Calculated properties

rev-vdW-DF2 gives the band of the O-H stretch of weakly hydrogen-bonded OH bonded to Si (the 2nd highest in wavenumber of 3 such; one mode per cell) at the reacting site after the step Zr-O-H* + HfCl4 → Zr-O-HfCl3* + HCl (earlier: ZrCl4 binds at O-H and loses Cl as HCl, then H2O replaces the grafted group's Cl with OH, releasing HCl (three times)) on α-cristobalite SiO2(101) with 4.9 single silanols per nm² (1.6 nm² cell) (remark: not checked against measurements; the product may have lower forms) an infrared intensity (per cell, field normal to the surface) of 180 km/mol.